bare W(110) versus amorphous Si3N4 with 4.3 NH2 and 4.3 NH per nm², initial uptake of MoCl5 after the inhibitor thiophene (100 Pa; a layer with a one-molecule gap in each cell wherever it stays), precursor at 10 Pa by transition-state theory on optB88-vdW//r2SCAN+rVV10 (no better than guessing on published processes) (remark: r2SCAN+rVV10 missed its lab check on sticking probabilities; first steps on ideal surfaces, not a film's selectivity; one patch of a glass that a learned potential made; the slab has a lower form; this approach missed its lab check on selectivity; uptake on Si3N4 may be too high; uptake on W(110) may be too high) => log10 of the ratio of the uptake rate on W(110) to that on Si3N4 at 250 °C 0.0, log10 of the ratio of the uptake rate on W(110) to that on Si3N4 at 400 °C 0.0, log10 of the ratio of the uptake rate on W(110) to that on Si3N4 at 550 °C 0.4